compound; symmetry; method; result
Hf3TiCN3; I4mm; PET-OMat-S (machine-learned potential); "elastic stiffness c44 137.1 GPa; VRH Poisson's ratio 0.237; polycrystalline longitudinal sound velocity 6.290 km s⁻¹; aggregate shear-wave velocity V_S 3.694 km s⁻¹; Debye temperature (elastic) 540.7 K"
TaHfW3; I4mm; SevenNet-l3i5 (machine-learned potential); "elastic stiffness c44 64.87 GPa; VRH Poisson's ratio 0.392; polycrystalline longitudinal sound velocity 4.118 km s⁻¹; aggregate shear-wave velocity V_S 1.736 km s⁻¹; Debye temperature (elastic) 224.7 K"
Gd3ScN; Pm-3m; r2SCAN; "elastic stiffness c44 50.27 GPa; largest local spin magnetic moment μ_spin 7.215 Bohr magnetons; VRH Poisson's ratio 0.252; polycrystalline longitudinal sound velocity 4.199 km s⁻¹; aggregate shear-wave velocity V_S 2.417 km s⁻¹; Debye temperature (elastic) 274.5 K"
Ca3GeO5; P-43m; PBEsol; "elastic stiffness c44 46.43 GPa; VRH Poisson's ratio 0.361; polycrystalline longitudinal sound velocity 6.402 km s⁻¹; aggregate shear-wave velocity V_S 2.987 km s⁻¹; Debye temperature (elastic) 413.3 K"
Ca2PbSe3; P-3m1; PET-OMAD-S (machine-learned potential); "elastic stiffness c44 41.30 GPa; VRH Poisson's ratio 0.240; polycrystalline longitudinal sound velocity 4.023 km s⁻¹; aggregate shear-wave velocity V_S 2.352 km s⁻¹; Debye temperature (elastic) 260.5 K"
TaWCo6; P4/mmm; EAM (force field); "elastic stiffness c44 123.2 GPa; VRH Poisson's ratio 0.384; polycrystalline longitudinal sound velocity 4.843 km s⁻¹; aggregate shear-wave velocity V_S 2.103 km s⁻¹; Debye temperature (elastic) 306.4 K"
CaFeRuGe2; I-4m2; PET-OMat-S (machine-learned potential); "elastic stiffness c44 51.90 GPa; VRH Poisson's ratio 0.313; polycrystalline longitudinal sound velocity 4.793 km s⁻¹; aggregate shear-wave velocity V_S 2.500 km s⁻¹; Debye temperature (elastic) 319.6 K"
FrLiHgS2; I-4m2; PET-MAD-S 1.6+D3(BJ) (machine-learned potential); "elastic stiffness c44 17.85 GPa; VRH Poisson's ratio 0.221; polycrystalline longitudinal sound velocity 2.942 km s⁻¹; aggregate shear-wave velocity V_S 1.760 km s⁻¹; Debye temperature (elastic) 193.8 K"
Sc3AuIn2; P4/mmm; PET-OMat-S (machine-learned potential); "elastic stiffness c44 54.03 GPa; VRH Poisson's ratio 0.288; polycrystalline longitudinal sound velocity 4.112 km s⁻¹; aggregate shear-wave velocity V_S 2.242 km s⁻¹; Debye temperature (elastic) 266.6 K"
Mo2Al; I4/mmm; PET-MAD-S 1.6 (machine-learned potential); "elastic stiffness c44 84.24 GPa; VRH Poisson's ratio 0.277; polycrystalline longitudinal sound velocity 6.142 km s⁻¹; aggregate shear-wave velocity V_S 3.412 km s⁻¹; Debye temperature (elastic) 454.3 K"
LaYGa2Al2; P-3m1; PET-OMat-S (machine-learned potential); "elastic stiffness c44 55.77 GPa; VRH Poisson's ratio 0.240; polycrystalline longitudinal sound velocity 4.695 km s⁻¹; aggregate shear-wave velocity V_S 2.747 km s⁻¹; Debye temperature (elastic) 319.1 K"
MoSiGe; P3212; PBEsol; "elastic stiffness c44 129.4 GPa; VRH Poisson's ratio 0.222; polycrystalline longitudinal sound velocity 7.019 km s⁻¹; aggregate shear-wave velocity V_S 4.197 km s⁻¹; Debye temperature (elastic) 573.6 K"